{"compound": "(100) Ti₅In₂Sb surface", "space_group": "I4/mmm, #139", "system": "slab thickness = 8.3 Å", "method": "DFT-PBEsol", "vacuum work function [eV]": 4.1}
{"compound": "TaNb₅Mo₆", "space_group": "Immm, #71", "method": "rev-vdW-DF2", "remark": "doubtful: it includes the strain energy of another functional's geometry", "formation energy [eV per atom]": -0.1}
{"compound": "Rb2ZnPo2", "space_group": "Ibam", "system": "neutral Po vacancy, 30-atom cell", "method": "DFT-HSE06", "calculated largest energy gap near the Fermi level [eV]": 1.556, "calculated HOMO-LUMO energy gap ΔEHL [eV]": 1.556}
{"compound": "(112̄0) FeCo₃Ni₄ surface", "space_group": "R3m, #160", "system": "slab thickness = 4.9 Å", "method": "DFT-PBEsol", "average nearest-neighbor distance [Å]": 2.357, "extent of the slab's atomic coordinates along the surface normal [Å]": 3.729, "separation of the closest pair of atoms [Å]": 2.341}